## Ni₂SSe [#187]
DFT (PBE) results
calculated electronic band gap: 0.00 eV

## GeS₄Se₄Sn₂Zr [#5]
HSE06@PBE results
calculated electronic band gap: 2.41 eV

## sodium magnesium trifluoride [#221]
HSE06@PBE results
calculated electronic band gap: 8.12 eV

## Ga3NPAs [P3m1]
HSEsol results
calculated electronic band gap: 0.00 eV

## ZrSi2N4 [Pm]
DFT-LDA results
calculated electronic band gap: 2.04 eV

## IrNiSi4 [R-3m], at 2 GPa
DFT (PBE) results
calculated electronic band gap: 0.00 eV

## elpasolite Cs₂F₆InNa
HSE06@PBE results
calculated electronic band gap: 7.48 eV

## Al₄CoNiRu₂ [#166]
DFT (PBEsol) results
calculated electronic band gap: 0.00 eV

## AlIn₄N₆Sc [#156], external pressure of 15 GPa
HSE06 hybrid DFT results
calculated electronic band gap: 2.00 eV

## Cd₂S₄SeZn₃ [#160], biaxial ε∥ = -3.6%, (0001) plane
HSEsol results
calculated electronic band gap: 1.43 eV

## K₂NiO₂ [#139]
r2SCAN meta-GGA results
calculated electronic band gap: 1.57 eV

## Pb2ZrGeN4 [Cm], -3% biaxial strain in the (100) plane
HSE06@PBE results
calculated electronic band gap: 2.26 eV